CdZn4S5 (I-4m2), +3% biaxial strain in the (110) plane by GGA-PBE -> hole effective mass m$_{h}$* harmonically averaged over directions 0.347 m_e, elastic strain energy 8.545 meV/atom, average in-plane stress (tensile positive) 2.181 GPa
cubic SnZrSrPbO$_{6}$ (F$\bar{4}$3m, #216) by r²SCAN (remark: doubtful) -> hole effective mass m$_{h}$* harmonically averaged over directions 1.464 m_e
ilmenite-type potassium metaantimonate, +6.75% shear strain between [0001] and [11-20] by r²SCAN (remark: doubtful) -> hole effective mass m$_{h}$* harmonically averaged over directions 3.575 m_e
cubic tungstic oxide, +1.5% biaxial strain in the (110) plane, other dimensions held by rVV10 (remark: doubtful) -> hole effective mass m$_{h}$* harmonically averaged over directions 1.790 m_e
tetragonal ZnAu$_{2}$SiS$_{4}$ (I$\bar{4}$2m, #121), at 4 GPa by GGA-PBEsol -> hole effective mass m$_{h}$* harmonically averaged over directions 0.223 m_e
monoclinic PbSiCl$_{6}$ (C2, #5), -2.4% uniaxial strain along [100] by RPBE+D3 -> hole effective mass m$_{h}$* harmonically averaged over directions 2.398 m_e
indium monoselenide, sheet, +1.5% biaxial strain in its plane by TPSS -> hole effective mass m$_{h}$* harmonically averaged over directions 3.038 m_e, elastic strain energy 2.588 meV/atom, mean in-plane 2D stress (positive = tensile) 0.872 N/m
matlockite-type BaFCl by optB88-vdW -> hole effective mass m$_{h}$* harmonically averaged over directions 1.705 m_e